Calculated properties

trigonal GdPdSbO6 (P312); r²SCAN shifted to the HSE06 gap; energy at which direct absorption first reaches 1 per micrometre 3.67 eV; calculated offset of the absorption onset above the band gap 0.20 eV; energy at which direct absorption first reaches 10 per micrometre 3.96 eV; 589 nm absorption coefficient due to k-conserving transitions 0.00 per μm; η_max of an ideal 0.5 μm thick solar cell (direct transitions only) 0.6 %
orthorhombic sodium aluminum iodide (NaAlI4) (Pnma); r²SCAN+rVV10 shifted to the HSE06 gap; energy at which direct absorption first reaches 1 per micrometre 4.59 eV; calculated offset of the absorption onset above the band gap 0.10 eV; energy at which direct absorption first reaches 10 per micrometre 5.04 eV; 589 nm absorption coefficient due to k-conserving transitions 0.00 per μm; η_max of an ideal 0.5 μm thick solar cell (direct transitions only) 0.0 %
trigonal Rb2Pa(PO4)2 (P-3); r²SCAN shifted to the HSE06 gap; energy at which direct absorption first reaches 1 per micrometre 5.00 eV; calculated offset of the absorption onset above the band gap 1.84 eV; energy at which direct absorption first reaches 10 per micrometre 5.14 eV; 589 nm absorption coefficient due to k-conserving transitions 0.00 per μm; η_max of an ideal 0.5 μm thick solar cell (direct transitions only) 0.2 %
orthorhombic Sc2PaIO8 (Cmmm); r²SCAN shifted to the HSE06 gap + spin-orbit coupling; energy at which direct absorption first reaches 1 per micrometre 3.61 eV; calculated offset of the absorption onset above the band gap 0.62 eV; energy at which direct absorption first reaches 10 per micrometre 3.74 eV; 589 nm absorption coefficient due to k-conserving transitions 0.00 per μm; η_max of an ideal 0.5 μm thick solar cell (direct transitions only) 0.7 %
Li2MoO3(TeO3) (P21/c); r²SCAN shifted to the HSE06 gap; energy at which direct absorption first reaches 1 per micrometre 4.41 eV; calculated offset of the absorption onset above the band gap 0.15 eV; energy at which direct absorption first reaches 10 per micrometre 4.60 eV; 589 nm absorption coefficient due to k-conserving transitions 0.00 per μm; η_max of an ideal 0.5 μm thick solar cell (direct transitions only) 0.0 %
Rb2GaAlS4 (Fddd); r²SCAN+rVV10 shifted to the HSE06 gap; energy at which direct absorption first reaches 1 per micrometre 4.62 eV; calculated offset of the absorption onset above the band gap 0.48 eV; energy at which direct absorption first reaches 10 per micrometre 5.05 eV; 589 nm absorption coefficient due to k-conserving transitions 0.00 per μm; η_max of an ideal 0.5 μm thick solar cell (direct transitions only) 0.0 %
rhombohedral manganese palladium oxide (MnPd3O8) (R-3m); r²SCAN shifted to the HSE06 gap; energy at which direct absorption first reaches 1 per micrometre 3.17 eV; calculated offset of the absorption onset above the band gap 0.06 eV; energy at which direct absorption first reaches 10 per micrometre 3.31 eV; 589 nm absorption coefficient due to k-conserving transitions 0.00 per μm; η_max of an ideal 0.5 μm thick solar cell (direct transitions only) 3.0 %
trigonal sodium bismuth chloride (Na3Bi2Cl9) (P321); r²SCAN shifted to the HSE06 gap + spin-orbit coupling; energy at which direct absorption first reaches 1 per micrometre 3.12 eV; calculated offset of the absorption onset above the band gap 0.12 eV; energy at which direct absorption first reaches 10 per micrometre 3.45 eV; 589 nm absorption coefficient due to k-conserving transitions 0.00 per μm; η_max of an ideal 0.5 μm thick solar cell (direct transitions only) 3.1 %